First-principles data

| crystal | symmetry | system | theory | result |
|---|---|---|---|---|
| CaBe2Ge2-type YIr2Si2 | - | neutral V_Y, Y-rich limit | DFT-r2SCAN | unrelaxed formation energy E_f 4.71 eV; Δμ_tot 0.0 μB |
| ZrGeTe | P4/nmm | neutral V_Ge, Ge-rich limit | DFT-r2SCAN | unrelaxed formation energy E_f 2.00 eV; Δμ_tot 0.0 μB |
| GaMo4Te4Se4 | F-43m | neutral V_Se, Se-rich limit | DFT-r2SCAN | unrelaxed formation energy E_f 4.13 eV; Δμ_tot 0.0 μB |
| FeAl6 | Cmcm | neutral Al vacancy, site 8f at 0 0.35 0.1, Al-rich | DFT-r2SCAN | unrelaxed formation energy E_f 0.89 eV; Δμ_tot 0.0 μB |
| CaNi2As2 | I4/mmm | neutral Ni vacancy, Ni-rich | DFT-r2SCAN | unrelaxed formation energy E_f 0.37 eV; Δμ_tot 0.0 μB |
| zinc gallate | Imma | neutral V_Zn, Zn-rich limit | DFT-r2SCAN | unrelaxed formation energy E_f 6.70 eV |
| Li2Y5In9 | P4/nmm | neutral V_In, 2c position, (x, y, z) = (0.25, 0.25, 0.88), indium-rich environment | DFT-r2SCAN | unrelaxed formation energy E_f 1.32 eV |
| HfMn6Sn6 | P6/mmm | neutral V_Mn, Mn-rich limit | DFT-r2SCAN | unrelaxed formation energy E_f 0.66 eV; Δμ_tot 3.3 μB |